Relaxed structures from a DFT study of atomic H adsorbed on Mo(321) precovered with 9.0 CO per nm²

They can include metastable forms and reference structures, such as a clean host or a free molecule. Learned potentials proposed many of the starting structures, and made any amorphous part.

A slab (C10HMo66O10), relaxed in rev-vdW-DF2 with the first 30 atoms held:
87
Lattice="9.9571 0 0 -1.9914 11.1768 0 0 0 25" pbc="T T F"
Mo 0 0 6
Mo 7.966 1.863 6
Mo 5.974 3.726 6
Mo 3.983 5.588 6
Mo 1.991 7.451 6
Mo 0 9.314 6
Mo 2.987 0.532 6.841
Mo 0.996 2.395 6.841
Mo 8.961 4.258 6.841
Mo 6.97 6.121 6.841
Mo 4.978 7.983 6.841
Mo 2.987 9.846 6.841
Mo 5.974 1.065 7.683
Mo 3.983 2.927 7.683
Mo 1.991 4.79 7.683
Mo 0 6.653 7.683
Mo 7.966 8.516 7.683
Mo 5.974 10.379 7.683
Mo 8.961 1.597 8.525
Mo 6.97 3.46 8.525
Mo 4.978 5.322 8.525
Mo 2.987 7.185 8.525
Mo 0.996 9.048 8.525
Mo -0.996 10.911 8.525
Mo 3.983 0.266 9.366
Mo 1.991 2.129 9.366
Mo 0 3.992 9.366
Mo 7.966 5.854 9.366
Mo 5.974 7.717 9.366
Mo 3.983 9.58 9.366
Mo 6.972 0.794 10.2
Mo 4.994 2.655 10.197
Mo 3.007 4.493 10.207
Mo 1 6.379 10.191
Mo -1.007 8.266 10.195
Mo 6.961 10.116 10.187
Mo 0.014 1.318 11.014
Mo 6.017 5.032 11.036
Mo -0.001 10.644 11.034
Mo 8.001 3.198 11.101
Mo 4.033 6.896 11.055
Mo 2.031 8.771 11.07
Mo 5.013 9.309 11.837
Mo 3.003 1.805 11.947
Mo 0.994 3.702 11.929
Mo -0.98 5.615 11.881
Mo 7.025 7.451 11.911
Mo 3.003 11.154 11.901
Mo 6.006 2.282 12.728
Mo 3.999 4.146 12.739
Mo 2.059 6.052 12.653
Mo 0.047 7.927 12.694
Mo 8.006 9.853 12.726
Mo 8.015 0.484 12.751
Mo 8.995 2.95 13.477
Mo 4.945 6.569 13.521
Mo 2.941 8.457 13.544
Mo 1.047 1.123 13.624
Mo 6.977 4.768 13.667
Mo 0.953 10.321 13.659
H 9.101 1.186 14.218
Mo 5.759 9.04 14.338
Mo 3.842 10.862 14.286
Mo -0.015 5.448 14.368
C 1.318 7.277 14.383
C -0.756 9.292 14.431
Mo 2.067 3.722 14.458
Mo 7.889 7.495 14.49
Mo 3.929 1.748 14.6
C 5.806 3.213 14.6
C 3.621 5.435 14.599
C 1.754 1.694 15.345
C 1.876 10.756 15.325
C 7.007 5.66 15.423
O 0.978 6.914 15.561
O -1.067 8.866 15.617
O 5.278 2.972 15.709
O 3.075 5.133 15.685
C -0.398 4.09 15.834
C 4.631 8.104 15.754
C 6.064 10.426 15.797
O 4.666 0.128 16.146
O 2.432 2.31 16.219
O 7.182 6.349 16.399
O 9.327 3.392 16.739
O 4.053 7.74 16.699
O 6.267 11.144 16.686

A slab (C10HMo66O10), relaxed in rev-vdW-DF2 with the first 30 atoms held:
87
Lattice="9.9571 0 0 -1.9914 11.1768 0 0 0 25" pbc="T T F"
Mo 0 0 6
Mo 7.966 1.863 6
Mo 5.974 3.726 6
Mo 3.983 5.588 6
Mo 1.991 7.451 6
Mo 0 9.314 6
Mo 2.987 0.532 6.841
Mo 0.996 2.395 6.841
Mo 8.961 4.258 6.841
Mo 6.97 6.121 6.841
Mo 4.978 7.983 6.841
Mo 2.987 9.846 6.841
Mo 5.974 1.065 7.683
Mo 3.983 2.927 7.683
Mo 1.991 4.79 7.683
Mo 0 6.653 7.683
Mo 7.966 8.516 7.683
Mo 5.974 10.379 7.683
Mo 8.961 1.597 8.525
Mo 6.97 3.46 8.525
Mo 4.978 5.322 8.525
Mo 2.987 7.185 8.525
Mo 0.996 9.048 8.525
Mo -0.996 10.911 8.525
Mo 3.983 0.266 9.366
Mo 1.991 2.129 9.366
Mo 0 3.992 9.366
Mo 7.966 5.854 9.366
Mo 5.974 7.717 9.366
Mo 3.983 9.58 9.366
Mo 6.991 0.802 10.182
Mo 4.996 2.639 10.202
Mo 2.987 4.52 10.202
Mo 0.986 6.4 10.197
Mo -1.011 8.252 10.195
Mo 6.968 10.1 10.186
Mo 8.006 3.183 11.041
Mo 0.01 10.631 10.999
Mo 0.037 1.327 11.101
Mo 6.021 5.041 11.058
Mo 4.025 6.91 11.073
Mo 2.013 8.766 11.079
Mo 2.991 1.842 11.923
Mo 1.018 3.742 11.888
Mo -0.936 5.567 11.911
Mo 7.001 7.449 11.882
Mo 4.991 9.305 11.889
Mo 2.989 11.148 11.902
Mo 7.961 0.451 12.665
Mo 5.979 2.314 12.71
Mo 4.049 4.207 12.679
Mo 2.015 6.071 12.717
Mo -0.009 7.986 12.716
Mo 8.029 9.812 12.823
Mo 1.04 1.082 13.488
Mo 4.875 6.625 13.546
Mo 6.944 4.762 13.556
Mo 2.892 8.483 13.586
Mo 1.042 10.458 13.55
Mo 8.996 2.901 13.684
Mo 2.042 3.562 14.379
C 3.325 5.471 14.442
Mo 7.741 7.113 14.362
C 1.169 7.474 14.41
Mo 5.687 9.003 14.382
Mo 3.929 10.992 14.437
Mo 4.054 1.829 14.464
Mo -0.062 5.625 14.495
C 7.82 1.379 14.576
C 5.644 3.539 14.589
C 7.938 10.347 14.763
C 1.785 10.894 15.302
C 9.239 3.722 15.456
O 7.287 1.011 15.642
O 2.943 5.083 15.598
O 0.865 7.087 15.611
H 6.78 8.087 15.604
O 5.121 3.207 15.681
C 4.295 8.698 15.814
C 7.046 5.9 15.857
O 7.891 10.616 15.912
C 1.861 2.281 15.954
O 4.537 0.305 16.132
O -0.502 4.414 16.426
O 3.602 8.473 16.734
O 6.65 5.446 16.849
O 1.761 1.673 16.939

A slab (C10HMo66O10), relaxed in rev-vdW-DF2 with the first 30 atoms held:
87
Lattice="9.9571 0 0 -1.9914 11.1768 0 0 0 25" pbc="T T F"
Mo 0 0 6
Mo 7.966 1.863 6
Mo 5.974 3.726 6
Mo 3.983 5.588 6
Mo 1.991 7.451 6
Mo 0 9.314 6
Mo 2.987 0.532 6.841
Mo 0.996 2.395 6.841
Mo 8.961 4.258 6.841
Mo 6.97 6.121 6.841
Mo 4.978 7.983 6.841
Mo 2.987 9.846 6.841
Mo 5.974 1.065 7.683
Mo 3.983 2.927 7.683
Mo 1.991 4.79 7.683
Mo 0 6.653 7.683
Mo 7.966 8.516 7.683
Mo 5.974 10.379 7.683
Mo 8.961 1.597 8.525
Mo 6.97 3.46 8.525
Mo 4.978 5.322 8.525
Mo 2.987 7.185 8.525
Mo 0.996 9.048 8.525
Mo -0.996 10.911 8.525
Mo 3.983 0.266 9.366
Mo 1.991 2.129 9.366
Mo 0 3.992 9.366
Mo 7.966 5.854 9.366
Mo 5.974 7.717 9.366
Mo 3.983 9.58 9.366
Mo 6.991 0.789 10.198
Mo 5.001 2.628 10.208
Mo 2.991 4.518 10.194
Mo 0.988 6.402 10.188
Mo -1.017 8.253 10.183
Mo 6.978 10.103 10.207
Mo 8.011 3.173 11.038
Mo 1.987 8.774 11.025
Mo 0.013 10.631 11.017
Mo 0.031 1.329 11.1
Mo 6.029 5.032 11.057
Mo 4.024 6.909 11.079
Mo 2.989 1.833 11.928
Mo 1.016 3.748 11.874
Mo -0.933 5.575 11.89
Mo 6.991 7.449 11.884
Mo 4.987 9.298 11.895
Mo 2.999 11.118 11.944
Mo 7.981 0.422 12.724
Mo 5.999 2.284 12.732
Mo 4.062 4.197 12.665
Mo 2.02 6.068 12.704
Mo 0.017 7.992 12.682
Mo 8.007 9.808 12.778
Mo 1.041 1.09 13.461
Mo 6.962 4.742 13.537
Mo 4.893 6.56 13.551
Mo 1.071 10.428 13.631
Mo 8.966 2.9 13.665
Mo 2.937 8.457 13.65
H -0.803 10.5 14.17
Mo 7.728 7.12 14.315
Mo 4.065 1.873 14.45
Mo 1.969 3.576 14.361
C 3.252 5.418 14.384
C 1.162 7.515 14.414
Mo 5.831 9.001 14.384
Mo -0.086 5.625 14.461
C 7.79 1.381 14.6
C 5.571 3.616 14.552
Mo 3.941 11.062 14.601
C 3.821 8.878 15.335
C 1.758 11.033 15.347
C 8.997 3.807 15.415
C 7.515 9.314 15.461
O 2.916 5.064 15.57
O 0.801 7.088 15.587
O 7.272 1.119 15.709
O 5.057 3.3 15.658
C 1.589 2.216 15.823
C 6.548 6.335 15.784
O 4.423 0.48 16.216
O 4.549 9.463 16.19
O -1.659 9.424 16.328
O -0.799 4.502 16.39
O 1.357 1.519 16.73
O 5.959 5.986 16.729

A slab (C10HMo66O10), relaxed in rev-vdW-DF2 with the first 30 atoms held:
87
Lattice="9.9571 0 0 -1.9914 11.1768 0 0 0 25" pbc="T T F"
Mo 0 0 6
Mo 7.966 1.863 6
Mo 5.974 3.726 6
Mo 3.983 5.588 6
Mo 1.991 7.451 6
Mo 0 9.314 6
Mo 2.987 0.532 6.841
Mo 0.996 2.395 6.841
Mo 8.961 4.258 6.841
Mo 6.97 6.121 6.841
Mo 4.978 7.983 6.841
Mo 2.987 9.846 6.841
Mo 5.974 1.065 7.683
Mo 3.983 2.927 7.683
Mo 1.991 4.79 7.683
Mo 0 6.653 7.683
Mo 7.966 8.516 7.683
Mo 5.974 10.379 7.683
Mo 8.961 1.597 8.525
Mo 6.97 3.46 8.525
Mo 4.978 5.322 8.525
Mo 2.987 7.185 8.525
Mo 0.996 9.048 8.525
Mo -0.996 10.911 8.525
Mo 3.983 0.266 9.366
Mo 1.991 2.129 9.366
Mo 0 3.992 9.366
Mo 7.966 5.854 9.366
Mo 5.974 7.717 9.366
Mo 3.983 9.58 9.366
Mo 6.987 0.798 10.206
Mo 4.997 2.65 10.204
Mo 2.995 4.5 10.192
Mo 0.995 6.395 10.199
Mo -1.005 8.259 10.205
Mo 6.958 10.111 10.181
Mo 6.005 5.039 11.022
Mo 0.011 10.626 11.002
Mo 0.035 1.321 11.078
Mo 8.014 3.201 11.095
Mo 4.026 6.91 11.064
Mo 2.023 8.77 11.086
Mo 5.01 9.314 11.839
Mo 2.994 1.827 11.941
Mo 0.998 3.731 11.911
Mo -0.963 5.599 11.889
Mo 7.006 7.443 11.917
Mo 3.014 11.157 11.887
Mo 6.034 2.285 12.709
Mo 4.063 4.179 12.678
Mo 2.045 6.009 12.697
Mo 0.009 7.937 12.74
Mo 7.973 9.863 12.706
Mo 7.994 0.484 12.757
Mo 1.013 1.041 13.508
Mo 9.021 2.945 13.52
Mo 4.907 6.588 13.524
Mo 2.913 8.473 13.547
Mo 6.996 4.764 13.642
Mo 0.946 10.381 13.653
H 9.109 1.182 14.239
Mo 3.883 10.857 14.293
Mo -0.174 5.571 14.43
C 1.344 7.261 14.403
Mo 5.74 9.032 14.377
Mo 4.058 1.785 14.451
Mo 1.891 3.544 14.474
C 5.609 3.452 14.518
C 3.45 5.4 14.502
Mo 7.927 7.548 14.48
C -0.768 9.442 14.453
C 7.593 5.497 15.33
C 1.885 10.835 15.302
O 5.138 3.137 15.649
C 0.197 3.597 15.615
O 3.057 5.025 15.624
O 1.024 6.912 15.584
O -1.092 8.975 15.617
C 5.941 10.424 15.848
C 2.133 2.13 15.921
C 5.045 7.815 15.858
O 4.672 0.206 16.118
O 8.175 6.116 16.242
O -0.581 3.314 16.469
O 6.137 11.131 16.749
O 4.687 7.283 16.828
O 2.009 1.496 16.897

A slab (C10Mo66O10), relaxed in rev-vdW-DF2 with the first 30 atoms held:
86
Lattice="9.9571 0 0 -1.9914 11.1768 0 0 0 25" pbc="T T F"
Mo 0 0 6
Mo 7.966 1.863 6
Mo 5.974 3.726 6
Mo 3.983 5.588 6
Mo 1.991 7.451 6
Mo 0 9.314 6
Mo 2.987 0.532 6.841
Mo 0.996 2.395 6.841
Mo 8.961 4.258 6.841
Mo 6.97 6.121 6.841
Mo 4.978 7.983 6.841
Mo 2.987 9.846 6.841
Mo 5.974 1.065 7.683
Mo 3.983 2.927 7.683
Mo 1.991 4.79 7.683
Mo 0 6.653 7.683
Mo 7.966 8.516 7.683
Mo 5.974 10.379 7.683
Mo 8.961 1.597 8.525
Mo 6.97 3.46 8.525
Mo 4.978 5.322 8.525
Mo 2.987 7.185 8.525
Mo 0.996 9.048 8.525
Mo -0.996 10.911 8.525
Mo 3.983 0.266 9.366
Mo 1.991 2.129 9.366
Mo 0 3.992 9.366
Mo 7.966 5.854 9.366
Mo 5.974 7.717 9.366
Mo 3.983 9.58 9.366
Mo 6.975 0.796 10.21
Mo 4.997 2.656 10.2
Mo 3.007 4.496 10.204
Mo 1 6.379 10.193
Mo -1.007 8.263 10.201
Mo 6.963 10.111 10.185
Mo 0.012 1.319 11.007
Mo 6.02 5.032 11.039
Mo -0.001 10.64 11.031
Mo 8 3.195 11.097
Mo 4.034 6.899 11.056
Mo 2.03 8.771 11.074
Mo 5.011 9.315 11.837
Mo 3.004 1.813 11.936
Mo 0.995 3.706 11.923
Mo -0.978 5.605 11.889
Mo 7.025 7.455 11.914
Mo 2.99 11.155 11.902
Mo 8.017 0.489 12.736
Mo 6.021 2.275 12.737
Mo 4.003 4.147 12.733
Mo 2.064 6.058 12.658
Mo 0.042 7.928 12.7
Mo 8.002 9.876 12.736
Mo 1.037 1.141 13.55
Mo 9.008 2.916 13.481
Mo 4.946 6.569 13.521
Mo 2.935 8.463 13.552
Mo 6.973 4.767 13.669
Mo 0.946 10.327 13.667
Mo 5.758 9.055 14.327
Mo 3.839 10.874 14.282
Mo 2.062 3.714 14.448
Mo -0.016 5.449 14.367
C 1.312 7.272 14.384
C -0.746 9.271 14.432
Mo 7.879 7.503 14.495
Mo 3.92 1.759 14.589
C 5.773 3.228 14.602
C 3.603 5.449 14.589
C 1.681 1.691 15.311
C 1.869 10.772 15.329
C 6.973 5.675 15.416
O 0.973 6.907 15.565
O -1.063 8.861 15.623
O 5.237 3.008 15.711
C -0.497 4.036 15.742
O 3.067 5.128 15.676
C 6.108 10.51 15.706
C 4.626 8.164 15.769
O 4.659 0.155 16.143
O 2.383 2.282 16.185
O 7.147 6.361 16.395
O 8.322 0.086 16.564
O 9.168 3.26 16.57
O 4.041 7.804 16.711
